Within r2SCAN, Au3InLa2Zn4 (P-4m2) is found to have a density of states at the Fermi energy of 0.64 per eV per atom.

Within r2SCAN, Ba3MgO8Si2 (P-3) is found to have a B_0 of 101 GPa.

cubic tricobalt tetroxide was studied in r2SCAN+U, where its mean Bader effective charge Q_B of Co equals 1.47 e and its mean Bader effective charge Q_B of O equals -1.10 e.

AuLaMgSi2 (I-4m2) was studied in r2SCAN, where its La 5d PDOS at E_F (states/eV/La atom) equals 0.46, its La 4f PDOS at E_F (states/eV/La atom) equals 0.13, its Au 5d PDOS at E_F (states/eV/Au atom) equals 0.079 and its Si 3p PDOS at E_F (states/eV/Si atom) equals 0.22.

Br5GeK2Li (Cmc21) was studied in r2SCAN+rVV10 shifted to the HSE06 gap, where its direct-transition absorption onset at α = 1 × 10⁴ cm⁻¹ equals 3.51 eV, its calculated E_onset − E_g equals 0.30 eV, its direct-transition absorption onset at α = 10 × 10⁴ cm⁻¹ equals 4.27 eV, its direct contribution to the absorption coefficient at 589 nm equals 0.00 per μm and its theoretical maximum power conversion efficiency of a 0.5 μm thick solar cell from direct absorption equals 1.1 %.

CrFr4Po4 (I-42m) was studied in r2SCAN+rVV10, where its average atomic basin volume of francium from Bader analysis equals 48.9 Å^3, its average atomic basin volume of chromium from Bader analysis equals 15.0 Å^3 and its average atomic basin volume of polonium from Bader analysis equals 63.4 Å^3.

Bi2O4Sr (R-3m) was studied in r2SCAN+rVV10, where its hole effective mass in the ab plane equals 1.2 m0 and its c-axis hole effective mass equals 49 m0.

Within r2SCAN, GaY5Zn4 (P4/mmm) is found to have an ε_1 at 633 nm of 1.8 and an ε″(633 nm) of 20.